We ran r2SCAN on tetragonal Au1 H2 Zr3 (P42/mmc) and found that its mass per unit volume is 8.72 g/cm^3, its formation energy with respect to competing phases is 75 meV/atom, its E_coh is 4.66 eV atom⁻¹ and its electronic density of states at the Fermi level N(EF) is 0.49 per eV per atom.
When TiOsB (P-62m) is calculated with PBEsol, the bulk resistivity at room temperature is 51.6 micro-ohm cm.
When hexagonal C2 Sc1 Tc1 (P63/mmc) is calculated with r2SCAN, the incompressibility is 269 GPa.
When hexagonal Na1 Sb2 V1 (P-6m2) (element: Sb) is calculated with r2SCAN, the avg. screening shift (Sb 3d5/2) is -0.02 eV.